Simulation summary

At the a fit to the RPA's screening (on r2SCAN's bands) level, Ga(NH₂)F₂ (Imm2) shows an inverse screening radius of 1.37 Å⁻¹.
According to a fit to the RPA's screening (on r2SCAN's bands), tin hexaselenohypodiphosphate (Sn₂P₂Se₆) (R3̄) has an inverse screening radius of 1.17 Å⁻¹.
At the a fit to the RPA's screening (on r2SCAN's bands) level, rock-salt NaBr (Fm-3m) shows an inverse screening radius of 1.16 Å⁻¹.
According to a fit to the RPA's screening (on r2SCAN's bands), PbBrCl3 (C2/m) has an inverse screening radius of 1.19 Å⁻¹.